Calculated properties

We ran r2SCAN on LaCu2Si2 (I4/mmm) and found that its n(La 5d) per atom summed over filled states is 2.4, its centroid of the occupied La 5d PDOS (EF = 0) is -2.84 eV, its n(La 4f) per atom summed over filled states is 0.2, its centroid of the occupied La 4f PDOS (EF = 0) is -2.08 eV, its n(Cu 3d) per atom summed over filled states is 9.7 and its centroid of the occupied Cu 3d PDOS (EF = 0) is -3.56 eV.
We ran r2SCAN+rVV10 on K3ClF2 (Immm) and found that its average atomic basin volume of potassium from Bader analysis is 20.4 Å³, its average atomic basin volume of chlorine from Bader analysis is 38.4 Å³ and its average atomic basin volume of fluorine from Bader analysis is 19.1 Å³.